{"formula": "Al", "sg": "Fm-3m, cubic", "case": "interstitial He (He(i)), ground-state configuration, He adjacent to 6 Al", "xc": "DFT-r2SCAN", "nearest He–Al separation [angstrom]": 2.19, "He offset from the nearest ideal Al position [angstrom]": 1.99}
{"formula": "NbAl3", "sg": "I4/mmm, tetragonal", "case": "He at a vacancy trap on the Nb sublattice, helium with 12 Al in its first coordination shell", "xc": "DFT-r2SCAN", "nearest He–Al separation [angstrom]": 2.64, "distance from He to the nearest ideal Nb lattice site (vacant) [angstrom]": 0.00}